{"compound": "polar orthorhombic HfO2", "space_group": "Pca21, no. 29", "system": "vacant O site adjacent to Ti incorporated on the Hf sublattice (VO–TiHf), charge -2, spin 1, on the O site with 4 Hf at a mean 2.18 Å, about C1 symmetry, nucleus: Hf with 6 O at 2.06 to 2.32 Å, 3.32 Å from the atom with the most spin", "method": "HSE06", "remark": "hardly checked against measurements for such a metal; the electron may be partly the host's own; the isotropic part lacks core polarization", "¹⁷⁷Hf HFC principal value A_ii (lowest in magnitude) [MHz]": -4.35, "¹⁷⁷Hf principal hyperfine coupling constant (middle by magnitude) [MHz]": -5.26, "¹⁷⁷Hf principal hyperfine coupling constant (largest in magnitude) [MHz]": -5.54}